At the DFT (PBE) level, B4 Mg1 Nb3 Ni2 [Pmmm] shows a theoretical band gap E_g of 0.00 eV.